Compound & Space group & Theory & Result \\
\hline
Hf$_2$Ta$_3$CuC$_4$N$_2$ & R$\bar{3}$m & DFT (r2SCAN) & atomic volume 12.0 Å3/atom \\
CuPt-ordered Ga$_2$AsP(11$\bar{2}$6) surface & R3m & DFT (r2SCAN) & E$_{surf}$ 0.97 J m⁻² \\